First-principles data

PBEsol gives LaY2B6 (lanthanum yttrium boride) (#166) (+1% biaxial strain in the (0001) plane) a volume of 13 Å³/atom.
PBEsol+U gives ordered Hg0.75Zn0.25Se (#38) a volume of 27 Å³/atom.
r²SCAN predicts that Sr2Pd4As3 (strontium palladium arsenide) (#119) (+1% biaxial strain in the (001) plane) has a volume of 21 Å³/atom.
r²SCAN gives BaCdGeS4 (#11) a volume of 25 Å³/atom.